Calculated properties

interstitial H at the (011) twin boundary in monoclinic HfO2, most stable site, charge +1, one solute atom per 1.13 nm² by r²SCAN (remark: no finite-size charge correction; the two grains differ in potential) -> shortest H-O distance from the solute 0.97 Å, Bader charge of the H solute 0.59 e, Voronoi volume of the H solute 8.1 Å³